Calculated properties

1. P grain-boundary diffusion in the Σ = 11 (113)[11̄0] symmetric tilt GB of FCC Ir: PBEsol (remark: the same calculation in r2SCAN missed its lab check) migration barrier of the pair of substitutional P and a vacancy on Ir sites (along [1-10]) 1.87 eV, migration barrier of the pair of substitutional P and a vacancy on Ir sites (along [33-2]) 2.18 eV, migration barrier of the P interstitial or interstitialcy (along [1-10]) 2.42 eV, migration barrier of the P interstitial or interstitialcy (along [33-2]) 3.15 eV